Calculated properties

r²SCAN predicts that AgCuIn2S4 (I-42m) (remark: doubtful) has a lattice thermal conductivity along the c axis at 300 K of 2.639 W/(m K).

GGA-PBEsol gives ordered In0.125Ga0.375Al0.5P (R3m, rhombohedral) (remark: doubtful) a lattice thermal conductivity along the c axis at 300 K of 16.34 W/(m K).

r²SCAN gives CuAlS2 (P-4m2) (at 9 GPa) (remark: doubtful: two programs disagree under PBEsol) a lattice thermal conductivity along the c axis at 300 K of 10.34 W/(m K).

GGA-PBEsol predicts that BiLuO3 (R3c, rhombohedral) (remark: doubtful) has a lattice thermal conductivity along the c axis at 300 K of 3.457 W/(m K).

GGA-PBEsol gives Mg3Cd2ZnS6 (P3m1) (remark: doubtful) a lattice thermal conductivity along the c axis at 300 K of 3.847 W/(m K).

r²SCAN gives HfSnO4 (I-4m2) (remark: doubtful: two programs disagree under PBEsol) a lattice thermal conductivity along the c axis at 300 K of 12.46 W/(m K).

r²SCAN predicts that LiNbO3-type lithium metatantalate (uniaxially strained by +3% along [0001]) (remark: doubtful) has a lattice thermal conductivity along the c axis at 300 K of 7.581 W/(m K). As measured, unstrained LiTaO3 (R3c) has a thermal conductivity of 4.04 W/(m K) (congruent, 48.5% Li/(Li+Ta), bulk).

rVV10 predicts that MgGa2SnO6 (P-3m1, trigonal) (remark: doubtful: two programs disagree under rVV10) has a lattice thermal conductivity along the c axis at 300 K of 3.300 W/(m K).